Calculations on SnGe (P3m1) with PBE yield a unit-cell parameter a of 4.382 Å, a unit cell dimension c of 14.48 Å, a density of 5.278 g/cc and a mean nearest-neighbour distance of 2.641 Å. With PBEsol, we obtain for CdSiAs2 (R3m, no. 160) (+2.4% biaxial strain in the (0001) plane) a mean atomic volume of 25.3 A^3/atom. Calculations on In4SeS3 (Pm, no. 6) with PET-MAD-S 1.6 (machine-learned potential) (remark: doubtful: it relaxed to a cell whose proportions differ from the given one's by over 8%) yield a mean atomic volume of 25.4 A^3/atom. Calculations on BaFe2HfO6 (R3) with PET-OMat-S+D3(BJ) (machine-learned potential) yield a K0 of 128 GPa.